Calculated properties

GdKNaO5Ta in P4/nmm, no. 129; DFT-HSE06; calculated band-gap energy: 4.9 eV
Cu2KSe4Ta in Ama2, no. 40; DD-RSH-CAM with spin-orbit coupling; calculated band-gap energy: 3.0 eV
MoN3Y in Pna21, no. 33; DFT-r2SCAN; calculated band-gap energy: 1.5 eV
Ca2O4Sn in Cmce, no. 64; DFT-HSE06; calculated band-gap energy: 4.8 eV [experiment: Ca2O4Sn (Pbam): band gap 5.05 eV]
AsInTe3 in P21/c, no. 14; DFT-HSE06; calculated band-gap energy: 1.5 eV
CaGa2GeN4 in I-42m, no. 121; DFT-HSE06; calculated band-gap energy: 2.9 eV
Cu2HgGeTeSe3 in Cm; r²SCANh; calculated band-gap energy: 0.4 eV
Ga2Se3TeZn in P2/m, no. 10; DFT-HSE06; calculated band-gap energy: 1.3 eV